Computed values

Calculations on the reaction O-H* + O-SiCl3* → (O)2SiCl2* + HCl (later ligand exchange; following O-H* + SiCl4 → O-SiCl3* + HCl; the grafted Si is bonded to one O of the surface) on amorphous InGaZnO4 with 6.9 OH/nm² (A = 1.16 nm² per surface cell) with rev-vdW-DF2//r²SCAN+rVV10 (remark: not checked against measurements; may be largely strain; one patch of a glass that a learned potential made) yield a reaction energy to the separated products of 0.20 eV, an energy of reaction to the adsorbed products (desorption not included) of -0.24 eV and a desorption energy of the gas-phase product of 0.43 eV.

Calculations on Pt substituting for Si (Pt_Si) in low quartz (silica) (q = +1, S = 1/2, approximately C2 symmetry) with r²SCAN on HSE06 geometries (remark: the ground state is unsure) yield a total spin population on the O atoms of 0.58 electrons, a total spin population on the Pt atoms of 0.42 electrons and a total spin population on the Si atoms of 0.00 electrons.